DFT results

With HSE06@PBE, we obtain for trigonal Zn₆SeTe₅ in P3m1, no. 156 (+2% uniaxial strain parallel to [11̄00]) a theoretical band-gap energy of 1.46 eV.
Calculations on monoclinic Sn₃GeSi₂N₈ in Pm, no. 6 (-0.8% equibiaxial strain in (010)) with DFT (PBE) yield a theoretical band-gap energy of 1.25 eV.